Formula	Case	Functional	Remark	Result
decomposition of surface-bound CHNCH to surface-bound CHNC and hydrogen adatom on Pt(111)	-	r2SCAN+rVV10//rev-vdW-DF2	the same calculation in rev-vdW-DF2 missed its lab check	energy barrier for the surface reaction from the adsorbed initial state 0.84 eV
surface decomposition of CH<sub>3</sub>N(CH<sub>3</sub>)CH<sub>2</sub>CH<sub>2</sub>NCH<sub>3</sub>* to CH<sub>3</sub>N(CH<sub>3</sub>)CH<sub>2</sub>CH<sub>2</sub>NCH<sub>2</sub>* + H* on the Al termination of Ni<sub>2</sub>Al<sub>3</sub>(10-11)	-	optB88-vdW//rev-vdW-DF2	the same calculation in rev-vdW-DF2 missed its lab check; the barrier may be too low, as DFT didn't follow the whole path	energy barrier for the surface reaction from the adsorbed initial state 1.04 eV
dissociation of SiH<sub>3</sub>N(CH<sub>3</sub>)<sub>2</sub>* into N(CH<sub>3</sub>)<sub>2</sub>* and SiH<sub>3</sub>* on the Si-terminated TaSi<sub>2</sub>(10-12) slab precovered by CH<sub>3</sub> at 7.9 per nm²	A = 1.53 nm²	r2SCAN+rVV10//rev-vdW-DF2	the same calculation in rev-vdW-DF2 missed its lab check on clean surfaces' barriers; the surface itself rearranges; an adsorbed state may be short-lived; it may split as it lands; the layer has a lower arrangement that the search missed; the saddle has no imaginary mode on a rigid slab; the layer rearranges into a higher form than its reference, and a lower one may exist	energy barrier for the surface reaction from the adsorbed initial state 1.48 eV
reaction Ir(hfac)(CO)2* → Ir(CF3C(O)CC(CF3)O)(CO)2* + H* on Ir(211) precovered with 5.5 H per nm²	1.82 nm² cell, hfac: hexafluoroacetylacetonate	optB88-vdW//rev-vdW-DF2	the same calculation in rev-vdW-DF2 missed its lab check on clean surfaces' barriers	energy barrier for the surface reaction from the adsorbed initial state 1.39 eV; apparent activation barrier, referenced to the gas-phase reactant -1.40 eV; ΔE<sub>a</sub>,app (covered − clean), with gas-phase reference states 1.08 eV
dissociation of adsorbed CH<sub>3</sub>CH<sub>2</sub>OH into adsorbed CH<sub>3</sub>CH<sub>2</sub>O and H on the Ru(0001) surface precovered with 1.9 MeCp ligands per nm²	A = 1.59 nm²	RPBE//rev-vdW-DF2	the reactant is unbound in this method, so this means little	energy barrier for the surface reaction from the adsorbed initial state 0.67 eV
reaction Co(tmeda)* → Co(CH3N(CH2)CH2CH2N(CH3)CH3)* + H* on Co/Si-terminated CoSi2(110)	tmeda: tetramethylethylenediamine	RPBE//rev-vdW-DF2	-	energy barrier for the surface reaction from the adsorbed initial state 0.87 eV
the reaction TiCpCl3* → Ti(cyclo[CCHCHCHCH])Cl3* + H* on Si/Ti-terminated C54-TiSi2(131) (axes a < b < c)	-	RPBE//rev-vdW-DF2	the barrier may be too low, as DFT didn't follow the whole path; a much lower path may exist; it probably has a faster way to split	energy barrier for the surface reaction from the adsorbed initial state 1.37 eV; apparent activation barrier, referenced to the gas-phase reactant 0.43 eV
the reaction RuCl4* → RuCl3* + Cl* on Al/Ru-terminated RuAl(110)	-	r2SCAN+rVV10//rev-vdW-DF2	the same calculation in rev-vdW-DF2 missed its lab check; may be bound too weakly, as this method favours another spin; it probably has a faster way to split; the slab's lower magnetic state isn't used	energy barrier for the surface reaction from the adsorbed initial state 0.47 eV; apparent activation barrier, referenced to the gas-phase reactant -5.85 eV
WOCl<sub>4</sub>* dissociation to WCl<sub>4</sub>* + O* over O-precovered (12.1 nm⁻²), Si-terminated tetragonal WSi<sub>2</sub>(112)	A = 1.24 nm²	rev-vdW-DF2	this method missed its lab check on clean surfaces' barriers; the surface itself rearranges; it may split as it lands; the barrier may be far too high, as the path may not begin at the reactant's lowest pose; the layer rearranges into a higher form than its reference, and a lower one may exist; may include a further rebuilding of the surface	energy barrier for the surface reaction from the adsorbed initial state 2.15 eV
the reaction Rh(Me-amd)(CO)2* → Rh(CO)2* + Me-amd* on Rh(111) precovered with 23.5 B per nm²	1.57 nm² cell, Me-amd: N,N'-dimethylacetamidinate	rev-vdW-DF2	this method missed its lab check on clean surfaces' barriers; the surface itself rearranges; an adsorbed state may be short-lived; the layer has a lower arrangement that the search missed; the search may have missed a lower arrangement of the layer; DFT didn't follow the whole path	energy barrier for the surface reaction from the adsorbed initial state 0.56 eV
the reaction AlH(CH3)2* → AlH(CH3)* + CH3* on Al/Ni-terminated NiAl(110) precovered with 22.4 Ni per nm²	0.94 nm² cell	optB88-vdW//rev-vdW-DF2	the same calculation in rev-vdW-DF2 missed its lab check on clean surfaces' barriers; the surface itself rearranges; the program warned about an electronic state; the layer rearranges into a higher form than its reference, and a lower one may exist; an adsorbed state may be short-lived; it may split as it lands	energy barrier for the surface reaction from the adsorbed initial state 0.41 eV
MoOF<sub>4</sub>(ads) → MoOF<sub>3</sub>(ads) + F(ads) on Mo(110) at a Zn precoverage of 14.3 nm⁻²	A = 1.12 nm²	r2SCAN+rVV10//rev-vdW-DF2	the same calculation in rev-vdW-DF2 missed its lab check on clean surfaces' barriers; DFT didn't follow the whole path	energy barrier for the surface reaction from the adsorbed initial state 0.89 eV; apparent activation barrier, referenced to the gas-phase reactant -1.06 eV
the reaction C2H2* → 2 CH* on Al/Cu-terminated η2-CuAl(001) (axes b < c < a)	-	RPBE//rev-vdW-DF2	-	energy barrier for the surface reaction from the adsorbed initial state 2.27 eV; apparent activation barrier, referenced to the gas-phase reactant 0.68 eV
the reaction CH3C(CH3)N* → CH3C(CH2)N* + H* on Al/Cu-terminated θ-CuAl2(101)	-	optB88-vdW//rev-vdW-DF2	the same calculation in rev-vdW-DF2 missed its lab check	energy barrier for the surface reaction from the adsorbed initial state 0.93 eV
reaction ScCp2Cl* → Sc(cyclo[CCHCHCHCH])CpCl* + H* on Al/Sc-terminated Al3Sc(111) precovered with 15.3 Al per nm²	A = 2.03 nm²	rev-vdW-DF2	this method missed its lab check on clean surfaces' barriers; the surface itself rearranges; the layer rearranges into a higher form than its reference, and a lower one may exist	energy barrier for the surface reaction from the adsorbed initial state 1.41 eV
the reaction CH3N(C)CH2CH(CH3)O* → CH3N(C)CH2C(CH3)O* + H* on Ni(111)	-	r2SCAN+rVV10//rev-vdW-DF2	the same calculation in rev-vdW-DF2 missed its lab check	energy barrier for the surface reaction from the adsorbed initial state 1.19 eV